With r2SCAN, we obtain for tetragonal Fe8NbSn4Ta2Ti (No. 123) an elastic shear modulus of 90 GPa and an E-modulus of 225 GPa.

Calculations on tetragonal CoFeLi4S4 (No. 82) with r2SCAN yield a V/N of 16.7 A^3/atom.

With r2SCAN, we obtain for a (11-23) slab of hexagonal Fe4NbW (No. 186) a γ_surf of 2.89 J/m^2.

With a learned potential, on a structure that the potential relaxed and DFT didn't, we obtain for monoclinic H6Mn7O16 (No. 6) a mean atomic volume of the structure optimised with a machine-learned potential and not with DFT of 8.57 A^3/atom, a ΔE_f with both energy and relaxation from an ML potential instead of DFT of -1.586 eV atom⁻¹ and a ML-potential decomposition energy (negative if stable, structure relaxed by the potential and not by DFT) of 64 meV/atom.

With r2SCAN, we obtain for tetragonal AuIn2Zr2 (No. 115) (remark: the magnetic order is undecided) a magnetization M of 0.05 μ_B/atom.

With r2SCAN, we obtain for hexagonal NO2Ta2 (No. 187) a theoretical density of 10.60 g cm⁻³, a ΔE vs. competing phases of 281 meV/atom, a cohesion energy of 7.29 eV atom⁻¹ and a density of states at the Fermi level of 0.56 per eV per atom.

With r2SCAN, we obtain for orthorhombic CaCoInSiV4 (No. 51) (remark: the magnetic order is undecided) a maximum local magnetic moment of 1.26 Bohr magnetons, a volume magnetization μ_0M of 0.03 T, a Fermi-level spin polarization magnitude of 10 % and a ferromagnetic stabilization energy relative to the lowest competing magnetic order of -4 meV per magnetic atom.

Calculations on monoclinic AlIrS5Sr2 (No. 13) with r2SCAN yield a calculated band gap E_g of 1.59 eV.